{"compound": "C migration along the O-Si⁴⁺-O path in amorphous SiO2 (model C, around site 72, Si-O-Si angles 135° and 128°)", "method": "r²SCAN (CP2K, on a learned potential's structure)", "reaction energy of the hop [eV]": 0.733, "E_m [eV]": 2.36}
{"compound": "Ga hopping along O-Zr(for Si⁴⁺)-O at a Si(110)/SiO2 interface, model C (around 1: Si-O-Si 123° and 144°) with charge +1", "method": "PET-MAD (a learned potential)", "reaction energy of the hop [eV]": -0.616, "E_m [eV]": 0.0106}
{"compound": "oxygen diffusion via O–Si⁴⁺–O around site 125 of amorphous SiO2 model A (Si–O–Si bond angles of 156° and 133°)", "method": "PET-MAD (a learned potential)", "reaction energy of the hop [eV]": -0.344, "E_m [eV]": 1.59}
{"compound": "Tl diffusion via the O–Si⁴⁺–O path around site 30 (∠Si–O–Si = 161° and 154°) in Si(001)/SiO2 interface model A at a strain of +6.5%", "method": "PET-MAD (a learned potential)", "reaction energy of the hop [eV]": -3.90, "E_m [eV]": 0.233}
{"compound": "Si hopping along Si⁰-Si²⁺-O at a Si(110)/SiO2 interface, model D (entry 25: Si-Si 2.35 Å, Si-O-Si 134°)", "method": "HSE06 (CP2K, on relaxed structures)", "reaction energy of the hop [eV]": 0.952, "E_m [eV]": 1.20}
{"compound": "B migration along the Si⁰–Si²⁺–O path at the Si(111)/SiO2 interface under -3.1% strain (model A, entry 60, Si–Si distance 2.39 Å, Si–O–Si angle 147°)", "method": "PET-MAD (a learned potential)", "reaction energy of the hop [eV]": 0.762, "E_m [eV]": 1.15}
{"compound": "Be migration in the +1 charge state along the Si⁰–Si²⁺–O path at the Si(001)/SiO2 interface under +4.0% strain (model A, entry 20, Si–Si distance 2.36 Å, Si–O–Si angle 139°)", "method": "PET-MAD (a learned potential)", "reaction energy of the hop [eV]": -0.817, "E_m [eV]": 1.09}
{"compound": "O hopping along Ge(for Si⁰)-Ge(for Si²⁺)-CH2(for O) at a Si(111)/SiO2 interface, model C (entry 45: Si-Si 2.42 Å, Si-O-Si 139°)", "method": "PET-MAD (a learned potential)", "reaction energy of the hop [eV]": 0.841, "E_m [eV]": 3.89}
{"compound": "aluminum migrating through the Si⁰-Si³⁺-O linkage of a rough SiO2/Si(001) interface (entry 15, with Si-Si distance 2.32 Å and Si-O-Si bond angle 138°)", "method": "PET-MAD (a learned potential)", "reaction energy of the hop [eV]": -0.150, "E_m [eV]": 0.762}
{"compound": "Si³⁺–Ge–O jump of C (Ge on one Si³⁺ site, entry 6, 2.32 Å Si–Si bond, 155° Si–O–Si angle) in -1.0%-strained a-SiO2 with one V_O", "method": "PET-MAD (a learned potential)", "reaction energy of the hop [eV]": 0.743, "E_m [eV]": 1.46}
{"compound": "O migration along NH–Si⁴⁺–CH2 (NH and CH2 each substituting for O) at the Si(001)/SiO2 interface (model B, around site 23, Si–O–Si angles 151° and 169°)", "method": "PET-MAD (a learned potential)", "reaction energy of the hop [eV]": -2.20, "E_m [eV]": 1.41}
{"compound": "diffusion step of B along the Si⁰–Si³⁺–S linkage (S-for-O substitution, charge +1) at the interface between (110) silicon and SiO2 (entry 1 of model E, Si–Si distance 2.34 Å, Si–O–Si angle 115°) subjected to -3.0% strain", "method": "HSE06 (CP2K, on a learned potential's structure)", "reaction energy of the hop [eV]": -0.208, "E_m [eV]": 0.7}
{"compound": "Ge diffusion hop along the Si⁰–C–CH2 pathway, with C on the Si¹⁺ site and CH2 on the O site, in Si(110)/SiO2 interface model A at a strain of +1.4% (entry 46: Si–Si = 2.36 Å, ∠Si–O–Si = 146°)", "method": "hybrid DFT (HSE06)", "reaction energy of the hop [eV]": 0.372, "E_m [eV]": 1.81}
{"compound": "interfacial N hop in Si(001)/SiO2 (model B, O-Si⁴⁺-O route around site 10, ∠Si-O-Si 137°/121°)", "method": "r²SCAN (VASP, relaxed, arrangements: 3, test path: True)", "reaction energy of the hop [eV]": 1.57, "E_m [eV]": 2.43}
{"compound": "S hopping along O-Si⁴⁺-S(for O) in amorphous SiO2, model E (around 31: Si-O-Si 120° and 120°)", "method": "PET-MAD (a learned potential, repeats: 2x2x1)", "reaction energy of the hop [eV]": -0.921, "E_m [eV]": 1.31}
{"compound": "interfacial Xe hop in Si(001)/SiO2 (model B, O-Si⁴⁺-O route around site 21, ∠Si-O-Si 150°/141°)", "method": "PET-MAD (a learned potential, repeats: 2x2x1)", "reaction energy of the hop [eV]": -0.729, "E_m [eV]": 5.21}